Computed values

[PBEsol ΔSCF on r2SCAN+rVV10 geometries] clean CoSi2(111) surface with Si–Co–Si trilayer termination, I atom (in HfI3; bonded to Hf, and to Si of the surface; one of 2 alike) of reacted HfI4 (split into HfI3 (on Co and Si) and I (on Co and Si)), coverage 0.91 per nm² (remark: its lab check passed, but had no case like this; other products may be lower): I 3d5/2 binding energy (referenced to the Fermi level, calibrated to one measured line) = 619.32 eV